Computed values

Within transition-state theory on r2SCAN+rVV10, the reaction Si-O + NH3 → Si-NH2 + H-O of one molecule with one Si-O bond in amorphous Si₄₀O₇₀ (SiOₓ, x = 1.75) (one selected typical bond of 1.63 Å, first shell of 3 O and 1 Si around the attacked Si and 2 Si around the departing O, whose bond angle is 147°) (remark: not checked against measurements; the glass is a bond-switching model; other bonds change too; the attacked bond doesn't fully break; no tunnelling or back reaction) is found to have a decadic logarithm of the rate in s⁻¹, normalised per bond, with the dissolved molecules in equilibrium with 1 bar of gas at 400 °C of -9.8 and a decadic logarithm of the rate in s⁻¹, normalised per bond, with the dissolved molecules in equilibrium with 1 bar of gas at 900 °C of -3.5.

Within transition-state theory on r2SCAN+rVV10, the reaction Hf-O + NH3 → Hf-NH2 + H-O of one molecule with one Hf-O bond in amorphous HfSiO4 (at one 2.16 Å bond picked as typical, with the attacked Hf bonded to 7 O, and the leaving O to 3 Hf at angles of 90° and 147° to the bond) (remark: not checked against measurements; a learned potential made the glass; other bonds change too; the search is unsure in glasses with a metal; the attacked bond doesn't fully break; no tunnelling or back reaction) is found to have a decadic logarithm of the rate in s⁻¹, normalised per bond, with the dissolved molecules in equilibrium with 1 bar of gas at 400 °C of -4.9 and a decadic logarithm of the rate in s⁻¹, normalised per bond, with the dissolved molecules in equilibrium with 1 bar of gas at 900 °C of -0.8.